{"formula": "SrLaAgSTe₂", "sg": "#63", "case": "(010) slab, thickness t = 7.2 Å", "xc": "BEEF-vdW", "remark": "doubtful: it includes the strain energy of another functional's geometry", "specific surface energy [J/m^2]": 0.50}
{"formula": "Ba₂Pb", "sg": "#62", "case": "(001) slab, thickness t = 15.9 Å", "xc": "r²SCAN+rVV10", "specific surface energy [J/m^2]": 0.84}
{"formula": "Cd₂ZnSSe₂", "sg": "#156", "case": "(112̄0) slab, thickness t = 10.3 Å", "xc": "optPBE-vdW", "remark": "doubtful: it includes the strain energy of another functional's geometry", "specific surface energy [J/m^2]": 0.42}
{"formula": "V₄InGaC₂", "sg": "#187", "case": "(112̄0) slab, thickness t = 4.4 Å", "xc": "r²SCAN", "specific surface energy [J/m^2]": 2.32}
{"formula": "HgTl₄S₂", "sg": "#2", "case": "(100) slab, thickness t = 11.6 Å", "xc": "GGA-PBEsol", "specific surface energy [J/m^2]": 0.22}
{"formula": "LaCo₂Ga₅", "sg": "#71", "case": "(010) slab, thickness t = 10.2 Å", "xc": "SevenNet-l3i5 (machine-learned potential)", "specific surface energy [J/m^2]": 1.02}
{"formula": "TiNi₃Zn₂", "sg": "#164", "case": "(101̄0) slab, thickness t = 3.5 Å", "xc": "LDA", "remark": "doubtful: it includes the strain energy of another functional's geometry", "specific surface energy [J/m^2]": 2.28}
{"formula": "YbHg₃", "sg": "#194", "case": "(101̄0) slab, thickness t = 11.2 Å", "xc": "mBEEF", "remark": "doubtful: it includes the strain energy of another functional's geometry", "specific surface energy [J/m^2]": 0.47}